Computed values

(100) USbSe surface (#129), t_film = 6.1 Å
functional: HSE
workfunction: 4.26 eV

Zr4ScSe8 (#166), neutral point defect V_Zr (site 1 of 2), 26-atom cell, μi = μi(pure element)
functional: GGA-PBEsol
E_form: 2.76 eV

Sn4Pb4Se3Te5 (#8), point defect Ge_Pb (site 1 of 3), on 1 of 8 sublattice sites
functional: HSE
calculated largest eigenvalue gap in the neighborhood of the Fermi level: 0.776 eV
calculated electronic gap between occupied and empty levels: 0.776 eV

Pb4Sr2TeSe5 (#12)
functional: GGA-PBEsol
electron effective mass: 0.18 m₀

6H-FeBaO3 (#194)
functional: r²SCAN
mean density of states in a window of roughly ±0.4 eV centred on EF: 0.233 states/eV per atom
spin polarization near the Fermi level: -90.74 %
largest single-site spin moment (m_max): 3.766 μB

Ga4BP5 (#160)
functional: PET-OMat-S (machine-learned potential)
bulk modulus B0: 84 GPa

AlCoTaLi (#216)
functional: GGA-PBEsol
calculated band gap Eg: 0.92 eV

(11-20) Cu4ScP2 surface (#166), t_film = 3.9 Å
functional: r²SCAN
mean density of states in a window of roughly ±0.2 eV centred on EF: 0.478 states/eV per atom

(10-11) NiRh4Si2 surface (#166), t_film = 10.3 Å
functional: r²SCAN
mean nearest-neighbour (NN) spacing: 2.395 Å
film thickness (nucleus to nucleus): 9.357 Å
shortest interatomic distance: 2.348 Å

(100) AlZn2Cu surface (#59), t_film = 8.6 Å
functional: HSE
calculated band gap Eg: 0.00 eV

Hf4SSe3Te4 (#6), point defect Lu_Hf (site 3 of 4), on 1 of 8 sublattice sites
functional: rVV10
substitutional energy: -0.57 eV

B2 PdCu (Pm-3m), Ru substituting for Cu, 1 in 16
functional: r²SCAN
substitutional energy: 1.12 eV

Cu3Ni2Pt (#156)
functional: r²SCAN
remark: doubtful
V/N: 12.1 Å³/atom

SnCd2GeP2As2 (#5)
functional: SCAN
electron effective mass: 0.03 m₀

Cs2MgCdBi2 (P-4m2), neutral Cd-on-Mg antisite, 24-atom cell, from the pure elements
functional: PET-OMAD-S (machine-learned potential)
E_form: 0.54 eV

CaZn2Bi2 (P-3m1)
functional: r²SCAN
formation energy from the elements: -0.36 eV atom⁻¹